With DFT-r2SCAN, we obtain for a-La2O3/a-HfO2 interface with a nearby oxygen vacancy (0.5 Å into the amorphous La2O3 from interface 1, total charge 0, reaction: the O vacancy + H2 → 2 H on its cations) (remark: one path at one site in one model; the start was held apart, and is no minimum; the H2 is bound to the site; not checked against measurements) a reaction energy (final less initial state) of -2.39 eV.
Calculations on a Ge3≡Ge• dangling bond near the GeO2/Ge(001) interface (0.9 Å into the Ge from interface 1, total charge 0, reaction: Ge-F + H2O → Ge-OH + HF) with RPBE (remark: one path at one site in one model; not checked against measurements) yield a reaction energy (final less initial state) of 0.12 eV.